Simulation summary

Calculations on In₂GeSe₂ [P-3m1, #164] with DD-RSH-CAM with spin-orbit coupling yield a theoretical electronic band gap of 1.08 eV.

Calculations on Cu₁₆Ga₁₅MoSe₂₄S₈ [P1, #1] with r²SCAN yield a G-modulus of 33 GPa and an elastic modulus (E) of 86 GPa.

With r²SCAN, we obtain for Sc4P3Te [R-3m] a B0 of 92 GPa.

With r2SCAN+rVV10, we obtain for skutterudite KCo₄Sb₁₂ a highest magnetic moment on any atom of 0.34 Bohr magnetons, a volume magnetization μ0M of 0.03 T, a magnitude of the spin polarisation P at the Fermi energy of 100 % and a FM stabilisation energy against the most favourable competing order of 13 meV per magnetic atom.

With r2SCAN+rVV10, we obtain for the (100) surface of monoclinic InGaO3 [C2/m] a surface energy per unit area of 0.77 J/m2.

Calculations on AuIn₂PSe₂ [I-4m2, #119] with r2SCAN+rVV10 yield a volume of 26.6 A^3/atom.

With r²SCAN, we obtain for Li₂ZnSiS₄ [I-4, #82] an optical dielectric constant calculated with r2SCAN of 4.36.

With HSE, we obtain for SrTiO₃ [R-3, #148] a theoretical min. direct gap of 5.42 eV and a theoretical E_gap with SO coupling of 5.40 eV. As measured, SrTiO3 (cubic perovskite) has a smallest direct gap of 3.75 eV (298 K, Gamma-Gamma). As measured, SrTiO3 (perovskite) has a band gap of 3.2 eV (n-type anode, band-gap light photon energy).

With r²SCAN, we obtain for the Ti₃N (10-10) surface [R-3c, #167] an electron work function of 3.18 eV.

With r²SCAN, we obtain for Cu₃In [Pmmn, #59] a density of 9.16 g/cm³, a signed distance to the hull of all other phases (positive above) of 24 meV/atom, an E_coh of 3.53 eV per atom and an electronic DOS g(EF) of 0.30 per eV per atom.

Calculations on interstitial selenium (Seᵢ) in BiIn₄Te₃ [I4/mmm, #139] with r2SCAN+rVV10 yield an effective volume of one added selenium atom of 48.5 Å^3 and a Δμ_tot of the cell upon incorporation of a single Se atom of 0.00 Bohr magnetons.

With G₀W₀@r2SCAN (with r2SCAN's spin-orbit coupling added), we obtain for ordered GaSe₀.₅S₂.₅ [P1, #1] a smallest direct bandgap in single-shot GW (G₀W₀) with spin–orbit effects of 2.48 eV and a theoretical energy difference between the lowest direct and fundamental quasiparticle gaps (G₀W₀ including spin–orbit coupling) of 0.25 eV.